Simulation summary

Zn7S2Se2Te3 (C2/m) by PBEsol (remark: without LO-TO splitting) -> highest-frequency Γ mode without LO–TO splitting 238 cm⁻¹
LuCuSi (P63mc) by HSE06 -> C33 102.9 GPa, C44 85.27 GPa, VRH Poisson's ratio 0.220, longitudinal sound speed in the polycrystalline material 4.718 km/s, polycrystalline transverse sound velocity 2.828 km/s, Debye temperature from elastic constants 358.9 K